First-principles data

We ran r2SCAN+rVV10 on the etch step (*Si)2(*SiCl)SiCl + Br(g) → Si-Br-Si, with the radical bridging the two atoms whose bond has parted (Br• breaking the Si-Si dimer bond) on Si(100)-(2×1) surface with every surface dimer terminated by one Cl per atom (1.18 nm² surface cell) (remark: its electronic state is in doubt; other bonds change too; without the halogen atom's spin-orbit coupling) and found that its ΔZPE of reaction (separated reactants → product) is 0.03 eV.
We ran PBEsol + Kubo-Greenwood on iodine atoms randomly occupying aluminum lattice sites in aluminium [Fm3̄m, no. 225] (mean over directions with stationary atoms, 2.9 defects for every 100 sites of the host lattice) (remark: many defects may have changed form on relaxing; a cell changed shape, which a film might not allow) and found that its residual resistivity ρ_0 is 9.8 μΩ cm and its specific residual resistivity of the defects ρ_0/c is 3.4 μΩ cm per % of sites.
When ZrO₂:Al (Pca2₁, 12.5% cation-site substitution, 3.12% of O sites vacant for charge balance) (epitaxial constraint: polar phase (001), biaxial strain 0%, orientation of lowest energy for this phase, 1 SQS, Zr₂₈Al₄O₆₂) is calculated with r2SCAN+rVV10 (remark: not checked against measurements; the best-oriented polar phase is strongly distorted), the energy relative to the monoclinic film is 16.5 meV per formula unit.
We ran r2SCAN+rVV10 on a surface Ge atom (bonded to 3 Ge, and to O of the adsorbate; 1.6 Å below the adsorbate-free surface's top heavy atom) beside reacted hexafluoroacetylacetone (enol) (turned into C5H3F6O3 (with OH from the slab, on Ge)) on Ge(100)-(2×1) slab with one OH at the same end of every dimer in a row and one H at the opposite end (adsorbate coverage of 0.78 per nm²) (remark: other products may be lower) and found that its Ge-Ge bond length (min) is 2.45 Å, its largest bond length d(Ge–Ge) is 2.51 Å and its germanium–oxygen bond distance to the adsorbate is 1.84 Å.
We ran harmonic transition-state theory on optB88-vdW//rev-vdW-DF2 on the reaction Ni(CH2CHCH2)(Cp)* + H* → Ni(Cp)* + CH3CHCH2* on Ni-terminated δ-Ni2Si(100) (axes b < a < c) precovered with 7.6 H per nm² (surface cell area 1.05 nm²) (remark: the same calculation in rev-vdW-DF2 missed its lab check on clean surfaces' barriers; the layer rearranges into a higher form than its reference, and a lower one may exist; an adsorbate's ring lies on the surface, and has nearly left its metal; the barrier may be too low, as DFT didn't follow the whole path; DFT didn't follow the whole path; may be too fast, as any rise to the separated fragments isn't counted) and found that its log10 of the forward rate constant in site⁻¹ s⁻¹ at 200 °C and unit coverages is 5.2, its log10 of the forward rate constant in site⁻¹ s⁻¹ at 300 °C and unit coverages is 6.6 and its log10 of the forward rate constant in site⁻¹ s⁻¹ at 400 °C and unit coverages is 7.5.
When the gas-phase dissociative ionization e⁻ + BMe2(dmae) → BMe2⁺ + dmae + 2 e⁻ (dmae: 2-dimethylaminoethoxo) is calculated with r2SCAN-D4//ωB97X-D3(BJ) (remark: not checked against measurements), the thermodynamic threshold energy at 0 K is 11.45 eV.
We ran r2SCAN on Ag incorporated on the Zn sublattice complexed with a Li interstitial defect in wurtzite zinc monoxide (charge +1, Cs symmetry, local vibrational mode: the highest of 5) (remark: its lab check passed, but had no case like this) and found that its mode frequency (harmonic) is 701 1/cm and its harmonic vibrational wavenumber after ⁷Li → ⁶Li substitution of the defect Li atom is 742 1/cm.
We ran HSE06 on Fe incorporated on the Sc sublattice in cubic scandium sesquioxide [Ia3̄, no. 206] (Wyckoff 8a site, 6-fold coordinated by O, mean neighbour distance 2.12 Å) and found that its closest iron–oxygen distance, charge state 0 is 2.06 Å, its distance of the Fe atom from the lattice site, charge 0 is 0.00 Å, its closest iron–oxygen distance, charge state -1 is 2.15 Å and its distance of the Fe atom from the lattice site, charge -1 is 0.00 Å.